First-principles data

LAK on r2SCAN geometries gives an O atom (bonded to 3 Ga; to 1 In and 2 Ga without the defect; 3.76 Å from the defect) at an O vacancy with two H 4.0 and 5.8 Å away (charge +2; as one H on metal and a hydroxyl; the missing O was bonded to 3 Ga; the metals nearest to the vacant site are Ga at 2.1 Å, Ga at 2.2 Å, Ga at 2.6 Å, Ga at 2.8 Å and Ga at 3.0 Å) in a-In-Ga-O (cation ratio In:Ga = 1:5) (remark: such values missed their lab check; a learned potential made the glass; includes a lasting rearrangement of the glass) a quadrupole coupling C_Q of ¹⁷O of 5.49 MHz. r2SCAN with semicore states predicts that an O atom (bonded to 2 In and 1 Ga at 1.85 to 2.24 Å) in a-In-Ga-O (cation ratio In:Ga = 1:2) (defect-free, quenched sample 4) (remark: such values missed their lab check; a learned potential made the glass; the sign means little, as η is near 1) has a quadrupole coupling C_Q of ¹⁷O of 3.55 MHz. HSE06 on r2SCAN geometries predicts that an O atom (bonded to 2 In and 1 Zn; 1.97 Å from the defect) at interstitial H (charge +1; as a hydroxyl; nearest metals Zn at 2.5 Å, In at 2.6 Å, In at 2.6 Å, In at 3.3 Å and Zn at 3.4 Å) in non-crystalline In–Ga–Zn oxide with [In]:[Ga]:[Zn] = 4:1:1 (remark: such values missed their lab check; a learned potential made the glass) has a quadrupole coupling C_Q of ¹⁷O of 5.54 MHz. r2SCAN with semicore states predicts that an O atom (bonded to 2 Ga and 1 Zn at 1.83 to 1.96 Å) (the lower in coupling of 2 such) in a-Ga-Zn-O (cation ratio Ga:Zn = 2:1) (defect-free, quenched sample 8) (remark: such values missed their lab check; a learned potential made the glass) has a quadrupole coupling C_Q of ¹⁷O of -4.80 MHz.